{"compound": "NiO₈P₂SrZn", "space_group": "P1̄", "system": "T = 300 K", "method": "r2SCAN+U", "grain-interior phonon thermal conductivity parallel to a at 100 nm grain size [W/mK]": 2.5, "lattice thermal conductivity along the b axis within a single 100 nm grain [W/mK]": 1.8, "intragranular κ_lat along the c axis (grain size 100 nm) [W/mK]": 1.9}
{"compound": "DyCl3", "space_group": "Cmcm", "system": "at 300 K", "method": "r2SCAN+rVV10", "phononic part of the thermal conductivity [W/mK]": 3.2, "isotopically pure lattice thermal conductivity [W/mK]": 3.2, "lattice thermal conductivity at a grain size of 100 nm [W/mK]": 2.3, "thermal diffusivity of the lattice [mm²/s]": 1.9, "constant-volume heat capacity [MJ/(m³ K)]": 1.66, "heat-capacity-weighted anharmonic linewidth (% of frequency)": 2.8}